First-principles data

compound & system & theory & remark & result \\
\hline
monoclinic HfO2(-111) fluorinated to 18.3 F atoms/nm² & C atom (bonded to 3 H and Si; one of 3 alike) of intact adsorbed SiHMe3, coverage 0.76 × 10¹⁴ cm⁻² & HSE06 ΔSCF on r²SCAN+rVV10 geometries & its lab check passed, but had no case like this; the surface is metastable, as it has a lower form; a bond of the surface opens & core-level C 1s binding energy (from the vacuum level of the adsorbate-free surface, calibrated to one measured line) 289.85 eV \\
bare Cu(111) & C atom (bonded to 3 H and C; one of 6 alike) of intact adsorbed Mo(NtBu)2(NMe2)2, coverage 0.67 per nm² & r²SCAN ΔSCF on r²SCAN+rVV10 geometries & its lab check passed, but had no case like this; the hole is probably overscreened in this small cell; a charge-transfer final state, so the main line may lie higher & core-level C 1s binding energy (from the Fermi level, calibrated to one measured line) 285.23 eV \\
Ru(0001), with a full layer of H in fcc hollows & C atom (bonded to 3 H, and to Ru of the surface) of intact adsorbed CH3, coverage 0.99 per nm² & PBEsol ΔSCF on r²SCAN+rVV10 geometries & at best metastable, as a reacted form is lower & core-level C 1s binding energy (from the Fermi level, calibrated to one measured line) 282.85 eV \\
bare, unpassivated (001) surface of the monoclinic polymorph of ZrO2 & C atom (in C2H5O; bonded to 2 H, O and C) of reacted EtOH (split into C2H5O (on Zr) and H (on O)), coverage 0.93 × 10¹⁴ cm⁻² & r²SCAN ΔSCF on r²SCAN+rVV10 geometries & its lab check passed, but had no case like this; the surface is metastable, as it has a lower form; other products may be lower & core-level C 1s binding energy (from the vacuum level of the adsorbate-free surface, calibrated to one measured line) 291.65 eV \\
(101) surface of α-cristobalite SiO2 with a single-silanol density of 4.9 nm⁻² & C atom (in C5HCuF6O2; bonded to H and 2 C) of the adsorbed product of the step O-H* + Cu(hfac)2 → O-Cu(hfac)* + Hhfac, coverage 0.61 × 10¹⁴ cm⁻² & HSE06 ΔSCF on r²SCAN+rVV10 geometries & its lab check passed, but had no case like this; the product may have lower forms & core-level C 1s binding energy (from the vacuum level of the adsorbate-free surface, calibrated to one measured line) 291.26 eV \\
bare (110) face of In0.5Ga0.5As & C atom (bonded to 3 H and N; one of 2 alike) of intact adsorbed SiMe3(NMe2), coverage 0.69 × 10¹⁴ cm⁻² & PBEsol ΔSCF on r²SCAN+rVV10 geometries & its lab check passed, but had no case like this; the alloy is an ordered stand-in & core-level C 1s binding energy (from the vacuum level of the adsorbate-free surface, calibrated to one measured line) 290.44 eV \\
hydroxylated wurtzite ZnO(0001) surface with 5.6 OH per nm² in bridge sites & C atom (in C3H7O; bonded to 3 H and C; one of 2 alike) of reacted iPrOH (split into C3H7O (on Zn) and H (on O)), coverage 0.92 × 10¹⁴ cm⁻² & r²SCAN ΔSCF on r²SCAN+rVV10 geometries & the slab has an unscreened polarization field; the slab's own field lowers the top's lines by roughly 0.2 eV against the substrate's; other products may be lower & core-level C 1s binding energy (from the vacuum level of the adsorbate-free surface, calibrated to one measured line) 288.17 eV \\
(0001) surface of β-Si3N4 with OH and NH coverages of 6.0 and 6.0 nm⁻² & C atom (bonded to 3 H and Al; one of 2 alike) of intact adsorbed AlMe2Cl, coverage 0.67 × 10¹⁴ cm⁻² & HSE06 ΔSCF on r²SCAN+rVV10 geometries & its lab check passed, but had no case like this; the surface is metastable, as it has a lower form; a bond of the surface opens & core-level C 1s binding energy (from the vacuum level of the adsorbate-free surface, calibrated to one measured line) 287.95 eV \\
uncovered (0001) face of cobalt & C atom (bonded to 3 H and C; 3.8 Å above the adsorbate-free surface's top heavy atom) of intact adsorbed AlEt3, coverage 1.19 × 10¹⁴ cm⁻² & r²SCAN ΔSCF on r²SCAN+rVV10 geometries & its lab check passed, but had no case like this; partly dissociated, with a bond stretched by over 18%; at best metastable, as a reacted form is lower; the hole is probably overscreened in this small cell & core-level C 1s binding energy (from the Fermi level, calibrated to one measured line) 284.42 eV \\
2×1-reconstructed Si(100) slab with both atoms of every dimer singly H-terminated & C atom (in C5H7NiO2; bonded to 3 H and C; one of 2 alike) of the adsorbed product of the step Si-H* + Ni(acac)2 → Si-Ni(acac)* + Hacac, coverage 0.85 × 10¹⁴ cm⁻² & PBEsol ΔSCF on r²SCAN+rVV10 geometries & its lab check passed, but had no case like this; the product may have lower forms & core-level C 1s binding energy (from the vacuum level of the adsorbate-free surface, calibrated to one measured line) 289.68 eV \\
bare (100) face of TiN & C atom (in C6H18N3Zr; bonded to 3 H and N; one of 6 alike) of the adsorbed product of the step Zr(NMe2)4 → Zr(NMe2)3* + NMe2*, coverage 0.86 × 10¹⁴ cm⁻² & r²SCAN ΔSCF on r²SCAN+rVV10 geometries & its lab check passed, but had no case like this; the program warned about the relaxation's electronic state; the product may have lower forms; the hole is probably overscreened in this small cell & core-level C 1s binding energy (from the Fermi level, calibrated to one measured line) 286.61 eV \\
bare amorphous Al2O3 & C atom (bonded to 3 H and C) of intact adsorbed acetic acid, coverage 0.90 per nm² & r²SCAN ΔSCF on r²SCAN+rVV10 geometries & one small patch, and a learned potential made the glass; at best metastable, as a reacted form is lower & core-level C 1s binding energy (from the vacuum level of the adsorbate-free surface, calibrated to one measured line) 291.95 eV \\
uncovered (111) face of iridium & C atom (bonded to 2 H, N and C; one of 2 alike) of intact adsorbed HNEt2, coverage 0.98 × 10¹⁴ cm⁻² & PBEsol ΔSCF on r²SCAN+rVV10 geometries & its lab check passed, but had no case like this & core-level C 1s binding energy (from the Fermi level, calibrated to one measured line) 285.32 eV \\
diamond(111):H with one H bonded to every top-layer C & surface C atom (bonded to 3 C, and to Mo of the adsorbate; 0.1 Å above the adsorbate-free surface's top heavy atom) beside the adsorbed product of the step C-H* + MoO2Cl2 → C-MoO2Cl* + HCl, coverage 1.14 × 10¹⁴ cm⁻² & PBEsol ΔSCF on r²SCAN+rVV10 geometries & its lab check passed, but had no case like this; the product may have lower forms & core-level C 1s binding energy (from the vacuum level of the adsorbate-free surface, calibrated to one measured line) 288.19 eV; core-level C 1s binding-energy shift (relative to the substrate's own line) -0.19 eV \\
(111)-oriented CoSi2 with a bare surface ending in the atomic planes Si, Co, Si & C atom (bonded to H, 2 C and Zr) of intact adsorbed ZrCp(NMe2)3, coverage 0.91 × 10¹⁴ cm⁻² & r²SCAN ΔSCF on r²SCAN+rVV10 geometries & its lab check passed, but had no case like this; partly dissociated, with a bond stretched by over 18%; a charge-transfer final state, so the main line may lie higher & core-level C 1s binding energy (from the Fermi level, calibrated to one measured line) 283.91 eV \\
OH/H-terminated Si0.5Ge0.5(100) (OH on Si and H on Ge of each dimer, alternating sides along the row) & C atom (in C4F6; bonded to 2 F and C) of reacted hexafluorobutadiene (inserted into a surface Ge-Si bond), coverage 0.82 × 10¹⁴ cm⁻² & HSE06 ΔSCF on r²SCAN+rVV10 geometries & its lab check passed, but had no case like this; one random arrangement of the alloy; other products may be lower; less sure, as electrons probably drifted into a level that the hole pulls down & core-level C 1s binding energy (from the vacuum level of the adsorbate-free surface, calibrated to one measured line) 294.10 eV \\
hydroxylated (010) surface of β-Ga2O3 with OH densities of 5.8 nm⁻² (terminal) and 5.8 nm⁻² (bridging) & C atom (in C2H5O; bonded to 2 H, O and C) of the adsorbed product of the step OH* + EtOH → OEt* + H2O, coverage 0.73 × 10¹⁴ cm⁻² & HSE06 ΔSCF on r²SCAN+rVV10 geometries & its lab check passed, but had no case like this; the product may have lower forms & core-level C 1s binding energy (from the vacuum level of the adsorbate-free surface, calibrated to one measured line) 290.99 eV \\
bare (10-10) face of AlN & C atom (bonded to O and W, and to N of the surface; C-O 1.33 Å, C-W 2.22 Å, C-surface N 1.35 Å) of intact adsorbed W(CO)6, coverage 1.08 × 10¹⁴ cm⁻² & PBEsol ΔSCF on r²SCAN+rVV10 geometries & its lab check passed, but had no case like this; at best metastable, as a reacted form is lower; a bond of the surface opens; less sure, as electrons probably drifted into a level that the hole pulls down & core-level C 1s binding energy (from the vacuum level of the adsorbate-free surface, calibrated to one measured line) 290.97 eV \\
hydroxylated hexagonal La2O3(0001) with a surface OH concentration of 10.0 × 10¹⁴ cm⁻² & C atom (in C8H20N2OTa; bonded to 2 H, N and C; one of 2 alike) of the adsorbed product of the step O-Ta(NtBu)(NEt2)2* + H2O → O-Ta(NtBu)(NEt2)(OH)* + HNEt2 (earlier: Ta(NtBu)(NEt2)3 binds at O-H and loses NEt2 as HNEt2), coverage 0.83 × 10¹⁴ cm⁻² & PBEsol ΔSCF on r²SCAN+rVV10 geometries & its lab check passed, but had no case like this; one of several forms of this termination; the surface is metastable, as it has a lower form; the product may have lower forms; a little less sure, as it converged slowly & core-level C 1s binding energy (from the vacuum level of the adsorbate-free surface, calibrated to one measured line) 289.39 eV \\
bare (111) face of Cu2O & C atom (in C2H6Ga; bonded to 3 H and Ga; one of 2 alike) of reacted GaMe3 (split into C2H6Ga (on O) and CH3O (with O from the slab, with no bond to the surface)), coverage 0.81 × 10¹⁴ cm⁻² & PBEsol ΔSCF on r²SCAN+rVV10 geometries & its lab check passed, but had no case like this; another termination may be more stable; the surface is metastable, as it has a lower form; includes a rearrangement of the slab; other products may be lower & core-level C 1s binding energy (from the vacuum level of the adsorbate-free surface, calibrated to one measured line) 288.77 eV \\
uncovered (110) face of tungsten & C atom (in CF; bonded to F, and to 4 W of the surface) of reacted CF3 (split into CF (on W) and 2 × F (on W)), coverage 0.88 × 10¹⁴ cm⁻² & PBEsol ΔSCF on r²SCAN+rVV10 geometries & its lab check passed, but had no case like this; other products may be lower & core-level C 1s binding energy (from the Fermi level, calibrated to one measured line) 284.81 eV \\
bare Ge(100), with buckled dimers (p(2×2)) & C atom (in C6H14N; bonded to H, N and 2 C; one of 2 alike) of the adsorbed product of the step SiH3(NiPr2) → SiH3* + NiPr2*, coverage 0.78 per nm² & PBEsol ΔSCF on r²SCAN+rVV10 geometries & its lab check passed, but had no case like this; the product may have lower forms & core-level C 1s binding energy (from the vacuum level of the adsorbate-free surface, calibrated to one measured line) 290.33 eV \\
bare, unpassivated NiSi(010) (space group No. 62, Pnma setting, b shortest) & C atom (in C3H10NSi; bonded to 3 H and Si; one of 3 alike) of reacted SiMe3(NHSiMe3) (split into C3H9Si (on Si) and C3H10NSi (on Si)), coverage 0.44 × 10¹⁴ cm⁻² & RPBE ΔSCF on r²SCAN+rVV10 geometries & its lab check passed, but had no case like this; the thin slab distorts; the surface is metastable, as it has a lower form; other products may be lower; a charge-transfer final state, so the main line may lie higher & core-level C 1s binding energy (from the Fermi level, calibrated to one measured line) 284.39 eV \\